DFT-r2SCAN predicts that Mg8IrBi2 (C2/m) has a mean imaginary dielectric constant ε₂ due to interband transitions at wavelengths of 800 to 2500 nm of 24.
DFT-r2SCAN predicts that Mn2NiPtSb2 (R3m) has a logarithmic volume derivative of the magnetic moment of 0.30 and a bulk modulus −V(∂P/∂V) of 113 GPa.